Calculated properties

AlN, chromium-for-aluminum substitution (CrAl), spin state with total moment 2 μB for defect charge +1 and 3 μB for defect charge 0; DD-r²SCAN (remark: such values missed their lab check); emission width at 0 K (electron capture at charge +1) 0.67 eV; emission width at 0 K (hole capture at charge 0) 0.61 eV
Si, boron-chromium pair (B_Si–Crᵢ), spin state with total moment 4 μB for defect charge +1 and 5 μB for defect charge 0; DD-r²SCAN (remark: such values missed their lab check); emission width at 0 K (electron capture at charge +1) 0.06 eV
monoclinic HfO₂ in P2₁/c, titanium-hydrogen pair (Ti_Hf–Hᵢ), spin state with total moment 1 μB for defect charge -2 and 2 μB for defect charge -3; HSE (remark: the pair isn't bound at some charges; the host also self-traps holes; such values missed their lab check); emission width at 0 K (hole capture at charge -3) 0.56 eV
HfZrO4 in Pc, La on Zr's site next to a vacancy of O, on the O site with 1 Hf + 2 Zr neighbours at a mean 2.11 Å, net spin 0 μB at charge +1 and 1 μB at charge 0; HSE (remark: the host also self-traps holes; such values missed their lab check); emission width at 0 K (hole capture at charge 0) 0.51 eV
C in Fd-3m, As on C's site next to a vacancy of C, net spin 2 μB at charge +1 and 1 μB at charge 0; HISS (remark: such values missed their lab check); emission width at 0 K (electron capture at charge +1) 0.23 eV; emission width at 0 K (hole capture at charge 0) 0.10 eV
corundum (Al₂O₃), gallium-vacancy pair (GaAl–VO), spin state with total moment 0 μB for defect charge 0 and 1 μB for defect charge -1; HISS (remark: such values missed their lab check); emission width at 0 K (hole capture at charge -1) 0.70 eV
α-quartz SiO₂ in P3₂21, fluorine-vacancy pair (FO–VO), μ_tot(q = 0) = 1 μB, μ_tot(q = -1) = 0 μB, q = -1 in a metastable atomic configuration; r²SCAN (remark: such values missed their lab check); emission width at 0 K (hole capture at charge -1) 0.66 eV
GaN, sulfur-vacancy pair (SN–VGa), μ_tot(q = +1) = 3 μB, μ_tot(q = 0) = 2 μB, q = 0 in a metastable atomic configuration; HSE (remark: the spin is unsure; such values missed their lab check); emission width at 0 K (hole capture at charge 0) 0.40 eV
4H-SiC in P6₃mc, carbon-fluorine pair (CSi–FC), at the hexagonal Si site and the quasi-cubic C site, total magnetic moment 0 μB (charge +3) and 1 μB (charge +2), metastable state of charge +3; HISS (remark: such values missed their lab check); emission width at 0 K (electron capture at charge +3) 0.44 eV; emission width at 0 K (hole capture at charge +2) 0.46 eV
beta-Si₃N₄, titanium-vacancy pair (TiSi–VN), 3-coordinate N site, mean N–Si bond length 1.73 Å, spin-only moments 0 μB (charge +3) and 1 μB (charge +2), charge +2 in a higher-lying local minimum; HSE (remark: it has rearranged away from the named sites; one charge is never the lowest (negative U); such values missed their lab check); emission width at 0 K (electron capture at charge +3) 0.53 eV
wurtzite ZnO in P63mc, Cu on Zn's site next to a vacancy of O, net spin 1 μB at charge +2 and 0 μB at charge +1; HISS (remark: such values missed their lab check); emission width at 0 K (hole capture at charge +1) 0.47 eV
wurtzite BeO in P6₃mc, lithium-for-beryllium substitution (LiBe), spin state with total moment 1 μB for defect charge 0 and 0 μB for defect charge -1; DD-r²SCAN (remark: such values missed their lab check); emission width at 0 K (electron capture at charge 0) 0.98 eV
zinc-blende Si₀.₅Ge₀.₅ in F4̄3m, gallium-hydrogen pair (Ga_Si–Hᵢ), atomically ordered alloy, net magnetization 1 μB/cell (q = -1), 0 μB/cell (q = -2), metastable structure at q = -1; HISS (remark: one charge is never the lowest (negative U); the pair isn't bound at some charges; such values missed their lab check); emission width at 0 K (electron capture at charge -1) 0.18 eV; emission width at 0 K (hole capture at charge -2) 0.09 eV
GaP, mercury-for-gallium substitution (HgGa), spin state with total moment 1 μB for defect charge 0 and 0 μB for defect charge -1; HSE (remark: depends on the cell's size; such values missed their lab check); emission width at 0 K (electron capture at charge 0) 0.11 eV
MgO, gallium-for-magnesium substitution (GaMg), spin state with total moment 1 μB for defect charge 0 and 0 μB for defect charge -1; DD-r²SCAN (remark: one charge is never the lowest (negative U); such values missed their lab check); emission width at 0 K (hole capture at charge -1) 0.78 eV
monoclinic ZrO₂, platinum-for-zirconium substitution (PtZr), spin state with total moment 0 μB for defect charge -2 and 1 μB for defect charge -3; r²SCAN (remark: one charge is never the lowest (negative U); one charge would lose its carrier to a band; the host also self-traps holes; such values missed their lab check); emission width at 0 K (hole capture at charge -3) 0.62 eV
hexagonal La2O3 in P-3m1, Si on La's site, net spin 1 μB at charge 0 and 0 μB at charge -1, in a metastable form at charge -1; HISS (remark: one charge is never the lowest (negative U); depends on the cell's size; the host also self-traps holes; such values missed their lab check); emission width at 0 K (hole capture at charge -1) 0.43 eV
InP, arsenic-for-indium substitution (AsIn), spin state with total moment 0 μB for defect charge +2 and 1 μB for defect charge +1; HSE (remark: such values missed their lab check); emission width at 0 K (electron capture at charge +2) 0.20 eV; emission width at 0 K (hole capture at charge +1) 0.19 eV
bixbyite Y₂O₃, germanium-for-yttrium substitution (GeY), 6-coordinate Y site, mean Y–O bond length 2.28 Å, spin-only moments 0 μB (charge -1) and 1 μB (charge -2), charge -1 in a higher-lying local minimum; HSE (remark: one vibration describes it poorly; the host also self-traps holes; such values missed their lab check); emission width at 0 K (hole capture at charge -2) 0.44 eV
β-Ga₂O₃ in C2/m, tin-vacancy pair (SnGa–VO), on a 6-coordinated Ga (⟨Ga–O⟩ = 2.00 Å) and a 4-coordinated O (⟨O–Ga⟩ = 2.01 Å), M = 1 μB (q = +2) and 0 μB (q = +1), metastable structure at q = +2, +1; HSE (remark: one charge is never the lowest (negative U); the pair isn't bound at some charges; the host also self-traps holes; such values missed their lab check); emission width at 0 K (hole capture at charge +1) 0.50 eV
bixbyite In₂O₃ in Ia3̄, rhenium-for-indium substitution (ReIn), In site surrounded by 6 O atoms averaging 2.19 Å away, m_tot(q = +3) = 1 μB, m_tot(q = +2) = 2 μB; DD-r²SCAN (remark: the host also self-traps holes; such values missed their lab check); emission width at 0 K (hole capture at charge +2) 0.49 eV
rutile TiO₂ in P4₂/mnm, iridium-for-titanium substitution (IrTi), spin state with total moment 2 μB for defect charge +1 and 1 μB for defect charge 0; HISS (remark: depends on the cell's size; such values missed their lab check); emission width at 0 K (electron capture at charge +1) 0.55 eV
AlAs, arsenic monovacancy (VAs), spin state with total moment 1 μB for defect charge +2 and 0 μB for defect charge +1; HISS (remark: one charge is never the lowest (negative U); such values missed their lab check); emission width at 0 K (electron capture at charge +2) 0.23 eV
zinc-blende GaAs in F-43m, As on Ga's site next to a vacancy of Ga, net spin 2 μB at charge +1 and 1 μB at charge 0; HISS (remark: the same atoms are lower as another defect; the spin is unsure; such values missed their lab check); emission width at 0 K (electron capture at charge +1) 0.14 eV
cubic BN, nitrogen monovacancy (VN), spin state with total moment 1 μB for defect charge +2 and 0 μB for defect charge +1; HISS (remark: such values missed their lab check); emission width at 0 K (electron capture at charge +2) 0.73 eV
Si₂N₂O in Cmc2₁, carbon-for-nitrogen substitution (CN), spin state with total moment 0 μB for defect charge +1 and 1 μB for defect charge 0; r²SCAN (remark: a lower electronic state was found; one charge would lose its carrier to a band; such values missed their lab check); emission width at 0 K (electron capture at charge +1) 0.52 eV
ZnGaInO₄ in P2/m, nitrogen-tin pair (NO–SnIn), ordered-cation model, In site coordinated by 6 O at 2.19 Å on average and O site by 3 In and 1 Zn at 2.12 Å on average, total magnetization 2 μB (q = +2) and 1 μB (q = +1), q = +1 in a metastable geometry; HSE (remark: one charge is never the lowest (negative U); the pair isn't bound at some charges; such values missed their lab check); emission width at 0 K (electron capture at charge +2) 0.47 eV
zircon-type HfSiO₄, vanadium-for-hafnium substitution, spin state with total moment 1 μB for defect charge 0 and 2 μB for defect charge -1; DD-r²SCAN (remark: such values missed their lab check); emission width at 0 K (hole capture at charge -1) 0.53 eV